crystal; case; method; remark; effective phonon energy at charge +2, +2/+1 configuration coordinate [meV]; ΔE_rel at q = +1, initial geometry q = +2 [eV]; electron–phonon coupling strength (Huang–Rhys factor) in charge state +1, from the geometry of charge state +2; effective phonon energy at charge +1, +2/+1 configuration coordinate [meV]; spectral width of the emission at T = 0 K (e⁻ capture, initial q = +2) [eV]
monoclinic hafnia; Co dopant on a Hf site, net spin moment: 3 μB for charge +2, 2 μB for charge +1, metastable defect configuration for charge +2; HISS; "the same atoms are lower as another defect; the spin is unsure; such values missed their lab check"; 27; 1.44; 44; 29; 0.55